DFT results

## Ta5W4Cu in No. 123, (110) surface, 9.1 Å thin film
WC results
work function: 4.53 eV

## Y3Cu2 in No. 65, (100) surface, 4.4 Å thin film
hybrid DFT (HSE06) results
work function: 2.95 eV